Simulation summary

orthorhombic Pd2ZrSi2 (Cmc21) was studied in DFT-PBEsol, where its Debye temperature derived from elastic moduli equals 402.3 K.

tetragonal ZnAgAu2 (P4/mmm) was studied in DFT-PBEsol, where its Debye temperature derived from elastic moduli equals 173.5 K.

tetragonal AlAgZr (I4mm) was studied in DFT-PBEsol, where its Debye temperature derived from elastic moduli equals 356.8 K.

rhombohedral Zn2RhBa (R3m) was studied in DFT-r2SCAN, where its Debye temperature derived from elastic moduli equals 195.9 K.

tetragonal GaZn2PN4 (I-4) was studied in DFT-PBEsol, where its Debye temperature derived from elastic moduli equals 649.7 K.

Within DFT-PBEsol, monoclinic Be2Ge2PAs3 (C2) is found to have a Debye temperature derived from elastic moduli of 431.7 K.

orthorhombic Zr3N2 (Immm) was studied in DFT-r2SCAN, where its Debye temperature derived from elastic moduli equals 548.9 K.

Within DFT-PBEsol, monoclinic GaCa2GeAs (P21/m) is found to have a Debye temperature derived from elastic moduli of 255.7 K.

orthorhombic CaSr2Ba3 (Cmmm) was studied in DFT-PBEsol, where its Debye temperature derived from elastic moduli equals 122.2 K.

Ti3MoPt (Cmcm) was studied in DFT-PBEsol, where its Debye temperature derived from elastic moduli equals 412.7 K.

monoclinic Zn4Ni2ScY5 (C2/m) was studied in DFT-r2SCAN, where its Debye temperature derived from elastic moduli equals 309.6 K.

Within DFT-PBEsol, rhombohedral CuCs5As2 (R-3m) is found to have a Debye temperature derived from elastic moduli of 114.1 K.

Within MACE-MPA-0 (machine-learned potential), monoclinic SnZrCa2P2N2 (P2/m) is found to have a Debye temperature derived from elastic moduli of 452.4 K.

monoclinic Al2GaP3 (Cc) was studied in GFN1-xTB (tight binding), where its Debye temperature derived from elastic moduli equals 434.6 K.

monoclinic MoZr2HfC4 (C2/m) was studied in DFT-PBEsol, where its Debye temperature derived from elastic moduli equals 671.2 K.

Within DFT-r2SCAN, orthorhombic Hg2CdSe3 (Cmc21) is found to have a Debye temperature derived from elastic moduli of 150.8 K.

orthorhombic Li2FrAs (Pmmn) was studied in DFT-PBEsol, where its Debye temperature derived from elastic moduli equals 169.8 K.

Within DFT-r2SCAN, orthorhombic Ir2HfSc (Immm) is found to have a Debye temperature derived from elastic moduli of 304.1 K.

monoclinic Ag4SiSe4 (Cm) was studied in DFT-PBEsol, where its Debye temperature derived from elastic moduli equals 174.9 K.

Within PET-OMat-S (machine-learned potential), hexagonal Hg4N2ICl (P63/mmc) is found to have a Debye temperature derived from elastic moduli of 160.3 K.

monoclinic ZnCd3S3Te (Cm) was studied in DFT-PBEsol, where its Debye temperature derived from elastic moduli equals 214.1 K.

monoclinic AgYSTe (P21) was studied in MACE-MPA-0+D3(BJ) (machine-learned potential), where its Debye temperature derived from elastic moduli equals 231.0 K.

Within PET-OMat-S (machine-learned potential), orthorhombic Al3InP4 (Pmm2) is found to have a Debye temperature derived from elastic moduli of 444.3 K.

Within PET-OMat-S (machine-learned potential), orthorhombic AuTlThS3 (Cmcm) is found to have a Debye temperature derived from elastic moduli of 137.2 K.

LaNi2PN (Cmcm) was studied in MACE-MPA-0 (machine-learned potential), where its Debye temperature derived from elastic moduli equals 403.5 K.

monoclinic AlZnAuTi (P2/m) was studied in DFT-r2SCAN, where its Debye temperature derived from elastic moduli equals 359.7 K.

orthorhombic PdCaO3 (Cmcm) was studied in DFT-r2SCAN, where its Debye temperature derived from elastic moduli equals 561.5 K.

Within DFT-r2SCAN, RuBiPb (Fdd2) is found to have a Debye temperature derived from elastic moduli of 202.8 K.

Within DFT-HSE06, monoclinic AlMo5 (C2/m) is found to have a Debye temperature derived from elastic moduli of 484.1 K.

tetragonal ZrHfCSi (P4/mmm) was studied in DFT-PBEsol, where its Debye temperature derived from elastic moduli equals 448.6 K.

Within DFT-HSE06, Nb2CoSi2 (Immm) is found to have a Debye temperature derived from elastic moduli of 615.5 K.

Within DFT-PBEsol, orthorhombic MnV2Ti (Immm) is found to have a Debye temperature derived from elastic moduli of 413.1 K.